DFT results

wurtzite CdTe (space group P63mc)
functional: DFT-PBEsol
lowest optical phonon at the zone centre (negative if imaginary): 26.37 cm⁻¹

Ra2AsI (space group R-3m), -3% uniaxial strain along [11-20]
functional: DFT-PBEsol
remark: without LO-TO splitting
highest zone-center phonon: 133 cm-1

ordered Mg0.5Zn0.5BeS2 (space group P-42m), -1% equibiaxial strain in (001)
functional: SOGGA
energy relative to the unstrained cell: 1.249 meV/atom
mean in-plane stress, positive in tension: -1.103 GPa

CoZrSi2 (space group R-3m)
functional: HSEsol
elastic Debye temperature: 576.9 K

BiMgSrH (space group P4/nmm)
functional: vdW-DF3-opt1
volume: 23.2 Å³/atom

Zn3PbSe3Te (space group R3m)
functional: DFT-HSE06
electron effective mass: 0.60 m_e

Y3PdMg2 (space group P4/mmm)
functional: DFT-r2SCAN
volume: 25.4 Å³/atom

PbSn2Si5 (space group P-42m)
functional: DFT-PBEsol
remark: without LO-TO splitting
highest zone-center phonon: 421 cm-1